Simulation summary

compound; space group; method; density [g/cm³]; energy above competing phases [meV/atom]
Cu3O2(O2); P-1; r2SCAN+U+rVV10; 6.09; 102